DFT results

crystal; space group; case; method; remark; electron affinity [eV]
trigonal Cd1 O6 Te1 Ti1; P312; (11-20) surface plane, thickness t = 7.7 Å; r²SCAN+D3(BJ)-ATM; -; 5.33
monoclinic Ga2 In2 S3 Se1; Cm; 2D sheet, layer count 1; LDA; doubtful; 4.69
Cd5SSeTe3; Cm; (010) surface, 4.4 Å film; r²SCAN; -; 3.42
MgCd2Hg2Se5; I-4m2; (100) surface, 6.5 Å film; r²SCAN; -; 4.26
rhombohedral Cd4 Mg1 S5; R3m; (11-20) surface plane, thickness t = 8.2 Å; PBEsol; -; 4.20
KPtO6I; P312; (11-20) surface, 10.4 Å film; r²SCAN+D3(BJ)-ATM; -; 5.40
tetragonal I1 N1 U1; P4/nmm; 2D sheet, 2-layer stack; LDA+U; -; 4.03
ZrTi2SiO8; Cmmm; (100) surface, 9.5 Å film; r²SCAN; -; 5.24
rhombohedral Bi1 C1 O3; R-3m; 2D sheet, 2-layer stack; rVV10; -; 3.49
monoclinic Ag1 Bi2 F1 O3; P2₁/m; (010) surface plane, thickness t = 8.9 Å; HSEsol+SOC; -; 3.11
As2 Be1 K2 Rb2; -; (11-20)-oriented film, about 8 Å thick, orientation given in the ordered crystal's axes, with magnesium in place of the outermost beryllium; HISS; -; 2.33
K1 Na2 P1; -; (110)-oriented film, around 8 Å in thickness, indices relative to the ordered structure's axes; LDA; -; 2.60